1. Ni2CuSn (Pmmn): r2SCAN E_f -0.12 eV atom⁻¹
2. BaCaCuZn4Ge3 (#115), +3% isotropic strain within the (001) plane: HSEsol electronic density of states near the Fermi level (within about 0.4 eV) 0.279 states/eV per atom, strain energy per atom 8.844 meV per atom, avg. in-plane stress (+ = tension) 2.223 GPa
3. ZrIrAs (#129): PET-OMat-S (machine-learned potential) G_VRH 31.06 GPa, Young's modulus (Voigt–Reuss–Hill average) 86.42 GPa, elastic stiffness constant C11 163.5 GPa, elastic stiffness constant C12 145.2 GPa, elastic stiffness constant C13 95.29 GPa, elastic stiffness constant C33 192.9 GPa
4. PdCo2Sn4 (#12), -0.8% isotropic strain within the (100) plane: r2SCAN electronic density of states near the Fermi level (within about 0.2 eV) 0.580 states/eV per atom, strain energy per atom 1.464 meV per atom, avg. in-plane stress (+ = tension) -1.677 GPa